First-principles data

Compound, Symmetry, System, Method, D(E) averaged from about 0.2 eV below to about 0.2 eV above EF [states/eV per atom]
NbReSSe3, P3m1, -, rev-vdW-DF2, 0.783
Hf4NbN5, R-3m, on the lattice of Ti4NbN5, PBE, 0.285